Relaxed structures from a DFT study of Ti on Ga's site at the Ga core of the Lomer edge dislocation in GaAs (F-43m)

They can include metastable forms and reference structures, such as a clean host or a free molecule. Learned potentials proposed many of the starting structures, and made any amorphous part.

The defect in the dipole's cell (As280Ga279Ti, net moment 1 μB), relaxed in r2SCAN:
560
Lattice="19.9079 -20.1493 -2.0116 19.9108 20.1493 1.9971 0 0 16.0337" pbc="T T T"
Ga 19.946 -18.002 -0.008
As 22.042 -16.564 -0.009
As 18.078 -16.502 -0.007
Ga 24.435 -12.284 -0.008
Ga 20.448 -12.247 -0.007
Ga 16.548 -12.145 -0.006
Ga 12.63 -11.982 -0.005
As 26.512 -10.889 -0.01
As 18.535 -10.756 -0.006
As 22.459 -10.81 -0.007
As 10.615 -10.674 -0.005
As 14.639 -10.681 -0.005
Ga 8.639 -6.662 -0.012
Ga 12.601 -6.684 -0.007
Ga 16.524 -6.581 0
Ga 20.387 -6.481 -0.006
Ga 24.394 -6.469 -0.009
Ga 28.482 -6.385 -0.011
Ga 32.574 -6.386 -0.012
As 10.631 -5.347 -0.015
As 14.52 -5.252 0.016
As 6.731 -5.215 -0.007
As 18.37 -5.045 -0.002
As 22.331 -5.029 -0.008
As 26.368 -4.977 -0.009
As 34.687 -4.977 -0.013
As 30.528 -4.867 -0.011
Ga 9.378 -1.236 0.007
Ga 5.54 -0.818 0.002
Ga 15.693 -0.824 0.003
Ga 1.532 -0.741 0
Ga 19.702 -0.742 -0.006
Ga 23.737 -0.697 -0.007
Ga 37.316 -0.698 -0.015
Ga 27.809 -0.624 -0.01
Ga 33.242 -0.624 -0.012
Ga 11.809 -1.193 0.076
As 19.55 -19.402 1.996
Ga 18.297 -15.09 1.997
Ga 22.258 -15.141 1.995
As 20.334 -13.668 1.996
As 24.346 -13.738 1.994
As 16.475 -13.52 1.998
Ga 18.541 -9.366 1.999
Ga 22.466 -9.365 1.996
Ga 26.508 -9.398 1.993
Ga 10.613 -9.334 2
Ga 14.629 -9.336 1.998
As 8.612 -8.007 1.993
As 12.624 -8.019 1.999
As 16.585 -7.942 2.004
As 20.479 -7.903 1.998
As 24.473 -7.929 1.995
As 28.512 -7.883 1.993
Ga 10.616 -4.031 2.004
Ga 6.837 -3.862 2.002
Ga 14.402 -3.862 2.004
Ga 18.176 -3.627 1.999
Ga 22.144 -3.596 1.996
Ga 26.234 -3.519 1.995
Ga 34.821 -3.519 1.991
Ga 30.528 -3.368 1.993
As 8.791 -2.517 2.006
As 12.445 -2.522 2.022
As 5.115 -2.213 2.003
As 16.122 -2.215 2.002
As 20.058 -2.146 1.998
As 24.066 -2.117 1.997
As 36.987 -2.117 1.989
As 28.226 -2.017 1.994
As 32.828 -2.018 1.992
Ga 8.18 1.917 2.005
Ga 13.045 1.927 2.009
Ga 4.051 2.102 2.005
Ga 17.18 2.102 1.999
Ga 21.195 2.149 1.998
Ga 25.118 2.212 1.995
Ga 35.932 2.21 1.991
Ga 28.789 2.679 1.995
Ga 32.257 2.674 1.991
As 10.615 3.11 2.002
As 6.239 3.471 2.002
As 14.992 3.47 2
As 19.098 3.585 1.998
As 23.062 3.651 1.996
As 26.766 3.934 1.995
As 34.28 3.929 1.991
As 30.524 4.275 1.993
Ga 8.603 7.72 2.002
Ga 12.632 7.721 2
Ga 16.705 7.86 1.996
Ga 20.696 7.905 1.995
Ga 24.596 8.012 1.994
Ga 28.51 8.169 1.993
As 10.617 9.241 2
As 14.631 9.259 1.999
As 18.681 9.336 1.996
As 22.608 9.399 1.994
As 26.505 9.475 1.992
Ga 24.644 13.591 1.992
Ga 16.755 13.681 1.999
Ga 20.766 13.673 1.997
As 18.818 15.122 1.998
As 22.782 15.111 1.997
Ga 19.946 -18.002 4
As 22.041 -16.564 3.999
As 18.077 -16.502 4.001
Ga 24.435 -12.284 3.997
Ga 20.449 -12.248 4
Ga 16.545 -12.144 4.002
Ga 12.629 -11.981 4.003
As 26.512 -10.889 3.997
As 18.536 -10.759 4.001
As 22.459 -10.81 3.999
As 10.613 -10.673 4.004
As 14.637 -10.679 4.003
Ga 8.629 -6.676 4.005
Ga 12.601 -6.678 4.003
Ga 16.508 -6.566 4.002
Ga 20.381 -6.478 4.001
Ga 24.393 -6.468 3.999
Ga 28.481 -6.386 3.998
Ga 32.574 -6.387 3.997
As 10.616 -5.369 4.004
As 6.725 -5.224 4.005
As 14.508 -5.23 4.003
As 18.364 -5.04 4.002
As 22.328 -5.028 4
As 26.367 -4.977 4
As 34.686 -4.977 3.995
As 30.527 -4.867 3.997
Ga 9.396 -1.228 4.004
Ga 11.829 -1.222 4.004
Ga 5.544 -0.82 4.006
Ga 15.685 -0.817 4.003
Ga 1.534 -0.741 4.008
Ga 19.701 -0.74 4.001
Ga 23.737 -0.697 4.001
Ga 37.317 -0.697 3.994
Ga 27.809 -0.624 3.998
Ga 33.243 -0.624 3.996
As 7.744 0.532 4.005
As 13.485 0.533 4.003
As 3.673 0.698 4.008
As 17.559 0.698 4.001
As 21.591 0.749 4.002
As 25.618 0.831 3.999
As 35.434 0.829 3.995
As 29.278 1.342 3.999
As 31.766 1.337 3.996
Ga 10.617 4.641 4.004
Ga 6.403 4.913 4.006
Ga 14.828 4.917 4.003
Ga 18.884 5.01 4.003
Ga 22.844 5.064 4
Ga 26.677 5.306 3.999
Ga 34.371 5.301 3.995
Ga 30.525 5.574 3.997
As 8.582 6.213 4.005
As 12.65 6.215 4.004
As 16.795 6.41 4.003
As 20.808 6.485 4.001
As 24.665 6.637 4
As 28.515 6.837 3.998
As 32.534 6.836 3.996
Ga 10.619 10.747 4.005
Ga 14.639 10.749 4.004
Ga 18.678 10.782 4.002
Ga 22.609 10.792 3.999
Ga 26.517 10.823 3.994
As 16.672 12.219 4.003
As 20.666 12.248 4.001
As 24.564 12.221 3.997
As 12.634 12.265 4.004
Ga 22.973 16.524 4.001
Ga 19.004 16.554 4.002
As 21.088 18.003 4.001
As 19.549 -19.402 6.004
Ga 18.296 -15.09 6.005
Ga 22.256 -15.14 6.002
As 20.332 -13.667 6.005
As 24.343 -13.735 6
As 16.474 -13.52 6.006
Ga 18.542 -9.367 6.003
Ga 22.467 -9.367 6.003
Ga 26.508 -9.399 6.001
Ga 10.614 -9.334 6.008
Ga 14.629 -9.336 6.008
As 8.612 -8.007 6.016
As 12.624 -8.019 6.007
As 16.586 -7.943 6.001
As 20.479 -7.904 6.003
As 24.473 -7.93 6.003
As 28.511 -7.883 6.002
Ga 10.616 -4.031 6.003
Ga 6.837 -3.862 6.008
Ga 14.402 -3.863 6.003
Ga 18.176 -3.627 6.004
Ga 22.144 -3.596 6.004
Ga 26.234 -3.519 6.004
Ga 34.821 -3.519 5.999
Ga 30.528 -3.368 6.001
As 8.791 -2.517 6.003
As 12.445 -2.522 5.986
As 5.115 -2.213 6.009
As 16.122 -2.215 6.003
As 20.058 -2.146 6.004
As 24.066 -2.117 6.005
As 36.987 -2.117 5.998
As 28.225 -2.017 6.002
As 32.828 -2.018 6
Ga 8.18 1.917 6.006
Ga 13.045 1.927 5.998
Ga 4.051 2.102 6.01
Ga 17.18 2.103 6.004
Ga 21.195 2.15 6.005
Ga 25.118 2.212 6.004
Ga 35.932 2.21 5.999
Ga 28.789 2.679 6.003
Ga 32.257 2.674 6
As 10.615 3.11 6.007
As 6.239 3.47 6.009
As 14.992 3.47 6.006
As 19.098 3.586 6.007
As 23.062 3.651 6.005
As 26.767 3.935 6.003
As 34.28 3.93 6
As 30.524 4.275 6.001
Ga 8.603 7.72 6.008
Ga 12.632 7.72 6.008
Ga 16.705 7.86 6.01
Ga 20.696 7.906 6.006
Ga 24.598 8.015 6.004
Ga 28.508 8.17 6.002
As 10.617 9.241 6.009
As 14.631 9.259 6.009
As 18.681 9.337 6.008
As 22.609 9.4 6.005
As 26.507 9.481 6.003
Ga 24.639 13.586 6.003
Ga 16.755 13.681 6.007
Ga 20.765 13.673 6.005
As 18.817 15.122 6.006
As 22.781 15.111 6.004
Ga 11.809 -1.193 7.931
Ga 19.943 -18.002 8.008
As 22.037 -16.562 8.006
As 18.075 -16.501 8.009
Ga 24.435 -12.285 8.006
Ga 20.448 -12.247 8.009
Ga 16.548 -12.145 8.01
Ga 12.63 -11.982 8.012
As 26.512 -10.89 8.006
As 18.535 -10.757 8.009
As 22.46 -10.811 8.008
As 10.615 -10.674 8.013
As 14.639 -10.682 8.01
Ga 8.639 -6.663 8.021
Ga 12.601 -6.684 8.013
Ga 16.524 -6.582 8.005
Ga 20.387 -6.482 8.007
Ga 24.394 -6.469 8.007
Ga 28.482 -6.386 8.006
Ga 32.574 -6.386 8.005
As 10.631 -5.348 8.022
As 14.521 -5.252 7.99
As 6.732 -5.214 8.019
As 18.371 -5.045 8.005
As 22.331 -5.029 8.007
As 26.368 -4.977 8.008
As 34.686 -4.977 8.003
As 30.528 -4.867 8.006
Ga 9.379 -1.236 8.002
Ga 5.541 -0.818 8.011
Ga 15.693 -0.824 8.003
Ga 1.532 -0.741 8.016
Ga 19.702 -0.742 8.008
Ga 23.737 -0.697 8.009
Ga 37.316 -0.698 8.002
Ga 27.808 -0.624 8.006
Ga 33.242 -0.624 8.005
As 7.741 0.534 8.009
As 13.491 0.533 7.999
As 3.67 0.699 8.014
As 17.559 0.697 8.008
As 21.59 0.749 8.01
As 25.617 0.831 8.008
As 35.433 0.829 8.003
As 29.277 1.342 8.007
As 31.765 1.337 8.004
Ga 10.613 4.641 8.007
Ga 6.399 4.919 8.009
Ga 14.82 4.906 8.015
Ga 18.881 5.006 8.013
Ga 22.843 5.064 8.009
Ga 26.676 5.306 8.008
Ga 34.37 5.302 8.004
Ga 30.524 5.574 8.005
As 8.58 6.214 8.012
As 12.647 6.213 8.013
As 16.789 6.402 8.016
As 20.805 6.483 8.011
As 24.664 6.637 8.008
As 28.515 6.837 8.006
As 32.534 6.836 8.005
Ga 10.619 10.747 8.013
Ga 14.639 10.75 8.013
Ga 18.679 10.783 8.011
Ga 22.609 10.793 8.01
Ga 26.517 10.823 8.011
As 16.672 12.22 8.011
As 20.666 12.249 8.01
As 24.565 12.222 8.01
As 12.634 12.265 8.013
Ga 22.973 16.524 8.008
Ga 19.004 16.554 8.01
As 21.088 18.003 8.009
As 12.514 -2.515 9.92
As 19.541 -19.401 10.013
Ga 18.297 -15.091 10.014
Ga 22.256 -15.141 10.012
As 20.332 -13.667 10.013
As 24.344 -13.737 10.011
As 16.475 -13.52 10.014
Ga 18.542 -9.366 10.014
Ga 22.468 -9.367 10.012
Ga 26.508 -9.4 10.01
Ga 10.615 -9.335 10.018
Ga 14.634 -9.34 10.015
As 8.612 -8.009 10.021
As 12.628 -8.023 10.015
As 16.587 -7.941 10.014
As 20.48 -7.904 10.012
As 24.474 -7.93 10.011
As 28.512 -7.883 10.01
Ga 10.62 -4.01 10.029
Ga 14.453 -3.913 9.993
Ga 6.85 -3.845 10.02
Ga 18.191 -3.64 10.011
Ga 22.147 -3.599 10.012
Ga 26.235 -3.519 10.012
Ga 34.821 -3.519 10.007
Ga 30.528 -3.368 10.01
As 8.809 -2.483 10.03
As 5.115 -2.21 10.015
As 16.136 -2.227 10.003
As 20.061 -2.147 10.012
As 24.067 -2.117 10.013
As 36.986 -2.118 10.006
As 28.226 -2.017 10.011
As 32.827 -2.018 10.009
Ga 8.16 1.923 10.008
Ga 13.009 1.911 9.992
Ga 4.044 2.102 10.018
Ga 17.169 2.094 10.014
Ga 21.19 2.148 10.014
Ga 25.115 2.212 10.012
Ga 35.93 2.21 10.007
Ga 28.787 2.679 10.011
Ga 32.255 2.674 10.008
As 10.603 3.112 10.015
As 6.228 3.48 10.013
As 14.971 3.451 10.022
As 19.088 3.58 10.017
As 23.058 3.65 10.013
As 26.764 3.934 10.011
As 34.278 3.93 10.008
As 30.523 4.275 10.009
Ga 8.602 7.719 10.017
Ga 12.631 7.721 10.016
Ga 16.704 7.86 10.017
Ga 20.695 7.906 10.014
Ga 24.595 8.012 10.014
Ga 28.509 8.169 10.011
As 10.616 9.241 10.017
As 14.63 9.259 10.017
As 18.681 9.337 10.015
As 22.608 9.399 10.014
As 26.505 9.475 10.014
Ga 24.644 13.592 10.015
Ga 16.755 13.682 10.015
Ga 20.766 13.673 10.014
As 18.818 15.122 10.014
As 22.783 15.112 10.012
Ga 19.943 -18.002 12.017
As 22.037 -16.561 12.017
As 18.075 -16.501 12.018
Ga 24.435 -12.285 12.016
Ga 20.449 -12.248 12.018
Ga 16.548 -12.146 12.019
Ga 12.631 -11.983 12.02
As 26.512 -10.89 12.014
As 18.536 -10.757 12.018
As 22.46 -10.811 12.017
As 10.615 -10.677 12.021
As 14.64 -10.682 12.019
Ga 8.637 -6.664 12.022
Ga 12.613 -6.69 12.02
Ga 16.522 -6.577 12.019
Ga 20.388 -6.483 12.017
Ga 24.395 -6.47 12.016
Ga 28.482 -6.386 12.014
Ga 32.574 -6.386 12.013
As 10.638 -5.358 12.02
As 6.734 -5.21 12.022
As 14.518 -5.238 12.02
As 18.372 -5.045 12.018
As 22.331 -5.03 12.017
As 26.369 -4.977 12.016
As 34.687 -4.977 12.012
As 30.528 -4.867 12.014
Ti 11.919 -1.427 12.02
Ga 9.357 -1.112 12.022
Ga 15.703 -0.867 12.02
Ga 5.504 -0.821 12.023
Ga 1.52 -0.741 12.025
Ga 19.698 -0.746 12.018
Ga 23.734 -0.698 12.018
Ga 37.311 -0.698 12.01
Ga 27.807 -0.624 12.015
Ga 33.24 -0.624 12.013
As 13.466 0.502 12.02
As 7.66 0.575 12.022
As 3.648 0.706 12.024
As 17.544 0.688 12.018
As 21.585 0.747 12.018
As 25.615 0.83 12.016
As 35.429 0.829 12.012
As 29.276 1.342 12.015
As 31.764 1.337 12.012
Ga 10.614 4.641 12.021
Ga 6.4 4.915 12.023
Ga 14.817 4.907 12.02
Ga 18.879 5.007 12.019
Ga 22.841 5.062 12.017
Ga 26.676 5.305 12.016
Ga 34.371 5.301 12.012
Ga 30.524 5.573 12.014
As 8.58 6.213 12.022
As 12.646 6.214 12.021
As 16.787 6.402 12.02
As 20.804 6.482 12.018
As 24.662 6.634 12.017
As 28.515 6.835 12.015
As 32.534 6.834 12.013
Ga 10.619 10.747 12.021
Ga 14.638 10.75 12.021
Ga 18.679 10.784 12.019
Ga 22.61 10.793 12.018
Ga 26.517 10.822 12.017
As 16.672 12.22 12.02
As 20.667 12.25 12.018
As 24.566 12.222 12.018
As 12.634 12.265 12.021
Ga 22.974 16.524 12.016
Ga 19.004 16.554 12.018
As 21.089 18.003 12.017
As 19.549 -19.402 14.021
Ga 18.297 -15.09 14.023
Ga 22.256 -15.14 14.022
As 20.332 -13.666 14.023
As 24.343 -13.735 14.022
As 16.475 -13.52 14.023
Ga 18.542 -9.366 14.022
Ga 22.468 -9.367 14.021
Ga 26.508 -9.399 14.019
Ga 10.615 -9.336 14.024
Ga 14.634 -9.34 14.024
As 8.613 -8.009 14.022
As 12.628 -8.024 14.025
As 16.587 -7.94 14.024
As 20.48 -7.904 14.023
As 24.474 -7.93 14.02
As 28.512 -7.883 14.019
Ga 10.619 -4.009 14.01
Ga 14.453 -3.913 14.046
Ga 6.848 -3.846 14.025
Ga 18.19 -3.639 14.026
Ga 22.147 -3.598 14.021
Ga 26.235 -3.519 14.02
Ga 34.821 -3.519 14.016
Ga 30.528 -3.368 14.018
As 8.807 -2.484 14.013
As 5.114 -2.21 14.031
As 16.135 -2.227 14.036
As 20.061 -2.147 14.023
As 24.067 -2.117 14.022
As 36.986 -2.118 14.015
As 28.226 -2.017 14.019
As 32.828 -2.018 14.018
Ga 8.16 1.923 14.036
Ga 13.009 1.912 14.048
Ga 4.044 2.103 14.031
Ga 17.169 2.093 14.023
Ga 21.189 2.147 14.022
Ga 25.115 2.211 14.02
Ga 35.93 2.21 14.016
Ga 28.787 2.678 14.02
Ga 32.256 2.674 14.016
As 10.602 3.112 14.027
As 6.228 3.48 14.033
As 14.971 3.451 14.018
As 19.088 3.58 14.021
As 23.058 3.649 14.021
As 26.764 3.933 14.02
As 34.279 3.929 14.016
As 30.523 4.274 14.018
Ga 8.602 7.719 14.026
Ga 12.631 7.721 14.026
Ga 16.704 7.86 14.023
Ga 20.695 7.905 14.021
Ga 24.595 8.011 14.021
Ga 28.509 8.168 14.019
As 10.616 9.241 14.026
As 14.63 9.259 14.025
As 18.68 9.337 14.022
As 22.608 9.398 14.021
As 26.505 9.474 14.02
Ga 24.647 13.593 14.02
Ga 16.756 13.682 14.024
Ga 20.768 13.674 14.022
As 18.819 15.123 14.023
As 22.785 15.113 14.021
As 12.514 -2.514 14.12
As 7.741 0.534 16.035
As 13.491 0.532 16.041
As 3.67 0.699 16.034
As 17.559 0.697 16.027
As 21.59 0.749 16.027
As 25.617 0.831 16.024
As 35.433 0.829 16.02
As 29.277 1.342 16.024
As 31.765 1.337 16.021
Ga 10.613 4.641 16.035
Ga 6.399 4.919 16.036
Ga 14.819 4.906 16.025
Ga 18.88 5.006 16.026
Ga 22.842 5.062 16.025
Ga 26.676 5.305 16.024
Ga 34.371 5.301 16.021
Ga 30.524 5.573 16.022
As 8.58 6.214 16.031
As 12.647 6.213 16.029
As 16.789 6.402 16.025
As 20.804 6.482 16.024
As 24.663 6.634 16.024
As 28.515 6.835 16.023
As 32.534 6.835 16.022
Ga 10.619 10.747 16.03
Ga 14.639 10.75 16.029
Ga 18.679 10.784 16.026
Ga 22.61 10.793 16.024
Ga 26.517 10.822 16.022
As 16.673 12.22 16.027
As 20.667 12.249 16.026
As 24.566 12.222 16.023
As 12.634 12.265 16.029
Ga 22.974 16.523 16.027
Ga 19.004 16.554 16.028
As 21.089 18.003 16.027
